Calculated properties

r²SCAN run on NbRh (P4/mmm) finished: niobium 4d occupation number per atom = 4.1, normalized first moment of the occupied Nb 4d projected density of states about E_F = -2.46 eV, rhodium 4d occupation number per atom = 8.2, normalized first moment of the occupied Rh 4d projected density of states about E_F = -2.98 eV
r²SCAN run on Sr2Cu3P4 (Ibam) finished: C44 = 48.0 GPa, C55 = 59.2 GPa, C66 = 51.1 GPa
r²SCAN run on La3Mg2SbO9 (P2_1/c, no. 14) finished: V/N = 12.7 A^3/atom
r2SCAN+rVV10 run on SnN2F4 (P-1) finished: electron effective mass along a = 0.60 m₀, effective mass of electrons along the crystallographic b axis = 0.78 m₀